[r²SCAN+rVV10] R-3m Y2C(0001) on F-43m NiMnSb(111): interfacial work of separation = 2.54 J/m2, shortest distance across the interface = 2.88 Å, work function difference (film minus the substrate) = 0.200 eV
[r²SCAN+rVV10] Fm-3m Pt(111) on Pm-3m Ca3PN(100), fit 3 (remark: this method failed a lab check: work of separation): interfacial work of separation = 2.27 J/m2
[r²SCAN+rVV10] cubic hafnium nitride (100)/zircon-type hafnium silicate (110) (remark: this method failed a lab check: work of separation): interfacial work of separation = 1.20 J/m2
[r²SCAN+rVV10] orthorhombic potassium peroxide (111)/hexagonal molybdenum ditelluride (0001), fit 2: interfacial work of separation = 0.297 J/m2, shortest distance across the interface = 3.47 Å, interfacial dipole shift = -2.09 eV
[r²SCAN+rVV10] zinc-blende zinc telluride (110)/cubic copper(I) iodide (110): interfacial work of separation = 0.702 J/m2, shortest distance across the interface = 2.51 Å, interfacial dipole shift = 0.0123 eV
[r²SCAN+rVV10] cubic SrPd2(100)/orthorhombic titanium monosilicide (110): interfacial work of separation = 2.55 J/m2, shortest distance across the interface = 2.30 Å, work function difference (film minus the substrate) = -0.280 eV
[r²SCAN+rVV10] cubic lead telluride (111)/β-YSF(0001): interfacial work of separation = 0.530 J/m2, shortest distance across the interface = 2.36 Å, interfacial dipole shift = -1.23 eV
[r²SCAN+rVV10] cubic TiW(110) [bcc (110)]/tetragonal magnesium fluoride (110) (remark: this method failed a lab check: work of separation): interfacial work of separation = 1.20 J/m2
[r²SCAN+rVV10] columbite magnesium niobate (110)/cubic praseodymium nitride (100): interfacial work of separation = 1.55 J/m2, shortest distance across the interface = 1.94 Å, interfacial dipole shift = 0.936 eV
[r²SCAN+rVV10] P213 CoSi(110) on P21/m Nb2Se3(10-1): interfacial work of separation = 0.588 J/m2, shortest distance across the interface = 2.39 Å, work function difference (film minus the substrate) = 0.199 eV
[r²SCAN+rVV10] rhombohedral Bi2Te2S(0001)/rhombohedral antimony telluride (0001): interfacial work of separation = 0.315 J/m2, shortest distance across the interface = 3.92 Å, interfacial dipole shift = 0.0171 eV
[r²SCAN+rVV10] tetragonal lanthanum oxybromide (001)/delafossite cuprous chromite (1-102): interfacial work of separation = 0.399 J/m2, shortest distance across the interface = 2.83 Å, interfacial dipole shift = -0.381 eV